Calculated properties

Calculations on initially bare ZrO2(-111) (monoclinic phase), 0.8 O/nm² exchanged, 2 Br in for every O out (surface unit cell of 1.33 nm²) with r2SCAN+rVV10 yield a mean Bader charge of added Br bonded to 2 Zr of -0.67 e and an average Br–Zr distance for added Br with 2 bonded Zr neighbours of 2.861 Å.
With r2SCAN+rVV10, we obtain for (2×1)-reconstructed Si(100) carrying one H on every dimer atom and 1.7 adsorbed HCl/nm² (surface unit cell of 1.18 nm²) (remark: a rebuilt layer, which a real surface needn't reach) a mean Bader charge of added Cl bonded to 1 Si of -0.77 e and an average Cl–Si distance for added Cl with 1 bonded Si neighbours of 2.077 Å.
With r2SCAN+rVV10, we obtain for H-covered Al(110) at a coverage of 1.1 H atoms/nm², starting from the clean surface (surface unit cell of 0.90 nm²) a mean Bader charge of added H bonded to 1 Al of -0.72 e and an average H–Al distance for added H with 1 bonded Al neighbours of 1.597 Å.
Calculations on the hydroxylated (111) face of MgO with chlorine in place of 3.3 of the original 13.1 bridge-bonded OH groups per square nanometer (surface unit cell of 0.92 nm²) with r2SCAN+rVV10 yield a mean Bader charge of added Cl bonded to 3 Mg of -0.88 e and an average Cl–Mg distance for added Cl with 3 bonded Mg neighbours of 2.524 Å.
With r2SCAN+rVV10, we obtain for fluorinated wurtzite-phase ZnO(0001) precovered with 5.6 F atoms/nm² in bridging positions, where 3.7 O atoms/nm² have each been exchanged for 2 more F atoms (surface unit cell of 1.08 nm²) (remark: the polar slab has an unscreened field) a mean QTAIM charge of added fluorine bonded to 4 neighbouring Zn, with at least one such neighbour more than 0.6 Å above it of -0.79 e and a mean fluorine–zinc bond length for added fluorine that is 4-fold coordinated by zinc and sits over 0.6 Å below at least one of those atoms of 2.189 Å.
Calculations on Br-covered Ru(0001) at a coverage of 15.9 Br atoms/nm², starting from the clean surface (surface unit cell of 0.76 nm²) with r2SCAN+rVV10 (remark: a rebuilt layer, which a real surface needn't reach) yield a mean Bader charge of added Br bonded to 1 Ru of -0.30 e and an average Br–Ru distance for added Br with 1 bonded Ru neighbours of 2.400 Å.
Calculations on F-covered diamond(100) at 19.8 F atoms/nm², starting from the clean (2×1) symmetric-dimer surface (surface unit cell of 1.01 nm²) with r2SCAN+rVV10 (remark: a rebuilt layer, which a real surface needn't reach; r2SCAN+rVV10's magnetism here may be an artefact; this coverage is unstable against its neighbours, or a lower structure was missed) yield a mean Bader charge of added F bonded to 1 C of -0.66 e and an average F–C distance for added F with 1 bonded C neighbours of 1.341 Å.
Calculations on the HBr/α-Al2O3(0001) adsorption system (7.3 molecules nm⁻², initially clean surface) (surface unit cell of 1.37 nm²) with r2SCAN+rVV10 (remark: a rebuilt layer, which a real surface needn't reach) yield a mean Bader charge of added Br bonded to 1 Al of -0.78 e and an average Br–Al distance for added Br with 1 bonded Al neighbours of 2.255 Å.
Calculations on H-covered Ni(111) at a coverage of 1.6 H atoms/nm², starting from the clean surface (surface unit cell of 0.62 nm²) with r2SCAN+rVV10 yield a mean QTAIM charge of added hydrogen bonded to 3 neighbouring Ni in an fcc hollow of -0.29 e and a mean hydrogen–nickel bond length for added hydrogen bound to 3 nickel atoms in a face-centered cubic hollow site of 1.699 Å.
With r2SCAN+rVV10, we obtain for initially unpassivated RuAl(110) with hydrogen adsorbed to an areal density of 12.0 atoms/nm² (surface unit cell of 1.00 nm²) (remark: r2SCAN+rVV10's magnetism here may be an artefact) a mean Bader charge (added H bonded to 1 Al and 2 Ru) of -0.42 e, a mean H-Ru bond length (added H bonded to 1 Al and 2 Ru) of 1.832 Å and a mean H-Al bond length (added H bonded to 1 Al and 2 Ru) of 1.949 Å.
With r2SCAN+rVV10, we obtain for OH-covered m-HfO2(-111) with 2.3 nm⁻² on-top and 2.3 nm⁻² bridge-bonded OH, after one-for-one Br-for-OH exchange of 0.8 OH nm⁻² (surface unit cell of 1.31 nm²) a mean Bader charge of added Br bonded to 1 Hf of -0.72 e and an average Br–Hf distance for added Br with 1 bonded Hf neighbours of 2.759 Å.
Calculations on H-covered Rh(111) at a coverage of 4.0 H atoms/nm², starting from the clean surface (surface unit cell of 0.75 nm²) with r2SCAN+rVV10 (remark: r2SCAN+rVV10's magnetism here may be an artefact) yield a mean QTAIM charge of added hydrogen bonded to 3 neighbouring Rh in an fcc hollow of -0.18 e and a mean hydrogen–rhodium bond length for added hydrogen bound to 3 rhodium atoms in a face-centered cubic hollow site of 1.842 Å.
With r2SCAN+rVV10, we obtain for a rearranged form of bare β-Si3N4(0001), after replacing 2 N by 3 O at 5.3 places per nm² (1.50 nm² cell) (remark: a rebuilt layer, which a real surface needn't reach; the slab may be too thin) a mean Bader charge of added O bonded to 2 Si of -1.67 e and an average O–Si distance for added O with 2 bonded Si neighbours of 1.633 Å.
Calculations on H-covered Pd(111) at a coverage of 22.9 H atoms/nm², starting from the clean surface (surface unit cell of 0.79 nm²) with r2SCAN+rVV10 (remark: its electronic state is in doubt; r2SCAN+rVV10's magnetism here may be an artefact) yield a mean QTAIM charge of added hydrogen bonded to 3 neighbouring Pd in an fcc hollow of -0.08 e and a mean hydrogen–palladium bond length for added hydrogen bound to 3 palladium atoms in a face-centered cubic hollow site of 1.793 Å.
Calculations on α-cristobalite SiO2(101) with an initial single-silanol density of 4.9 nm⁻², following HF adsorption at 1.2 nm⁻² (surface unit cell of 1.63 nm²) with r2SCAN+rVV10 yield a mean Bader charge of added H bonded to 1 O of 0.62 e and an average H–O distance for added H with 1 bonded O neighbours of 0.971 Å.
Calculations on AlN(10-10), with one NH2 on each top Al and one H on each top N, after replacing 6.5 NH2 per nm² by Cl (surface unit cell of 0.93 nm²) with r2SCAN+rVV10 yield a mean Bader charge of added Cl bonded to 1 Al of -0.82 e and an average Cl–Al distance for added Cl with 1 bonded Al neighbours of 2.114 Å.
With r2SCAN+rVV10, we obtain for S-covered Mo(110) at a coverage of 14.3 S atoms/nm², starting from the clean surface (surface unit cell of 0.84 nm²) (remark: a rebuilt layer, which a real surface needn't reach) a mean Bader charge of added S bonded to 4 Mo of -0.75 e and an average S–Mo distance for added S with 4 bonded Mo neighbours of 2.485 Å.
Calculations on Ge(100)-p(2×2) + 12.5 Cl/nm², adsorbed on the bare buckled-dimer surface (surface unit cell of 1.28 nm²) with r2SCAN+rVV10 (remark: a rebuilt layer, which a real surface needn't reach) yield a mean Bader charge of added Cl bonded to 1 Ge of -0.52 e and an average Cl–Ge distance for added Cl with 1 bonded Ge neighbours of 2.166 Å.
With r2SCAN+rVV10, we obtain for a hydroxylated bixbyite In2O3(111) slab with 3.4 OH_br per nm² plus 4.5 adsorbed HCl per nm² (surface unit cell of 1.78 nm²) (remark: a rebuilt layer, which a real surface needn't reach) a mean Bader charge of added Cl bonded to 1 In of -0.66 e and an average Cl–In distance for added Cl with 1 bonded In neighbours of 2.473 Å.
With r2SCAN+rVV10, we obtain for HF-covered rutile TiO2(110) (7.8 HF/nm², initially bare) (surface unit cell of 1.15 nm²) (remark: a rebuilt layer, which a real surface needn't reach; sensitive to the slab's thickness) a mean Bader charge of added F bonded to 1 Ti of -0.70 e and an average F–Ti distance for added F with 1 bonded Ti neighbours of 1.893 Å.
With r2SCAN+rVV10, we obtain for F-covered Cu(110) at a coverage of 8.4 F atoms/nm², starting from the clean surface (surface unit cell of 0.72 nm²) a mean Bader charge of added F bonded to 2 Cu of -0.67 e and an average F–Cu distance for added F with 2 bonded Cu neighbours of 1.904 Å.
With r2SCAN+rVV10, we obtain for H-covered W(110) at a coverage of 10.6 H atoms/nm², starting from the clean surface (surface unit cell of 0.85 nm²) a mean Bader charge of added H bonded to 3 W of -0.48 e and an average H–W distance for added H with 3 bonded W neighbours of 1.995 Å.
Calculations on Cl-covered Ir(111) at a coverage of 11.8 Cl atoms/nm², starting from the clean surface (surface unit cell of 0.76 nm²) with r2SCAN+rVV10 (remark: a rebuilt layer, which a real surface needn't reach) yield a mean Bader charge of added Cl bonded to 1 Ir of -0.36 e and an average Cl–Ir distance for added Cl with 1 bonded Ir neighbours of 2.287 Å.
Calculations on initially unpassivated InP(110) with fluorine adsorbed to an areal density of 12.2 atoms/nm² (surface unit cell of 1.47 nm²) with r2SCAN+rVV10 (remark: a rebuilt layer, which a real surface needn't reach) yield a mean Bader charge of added F bonded to 1 P of -0.82 e and an average F–P distance for added F with 1 bonded P neighbours of 1.574 Å.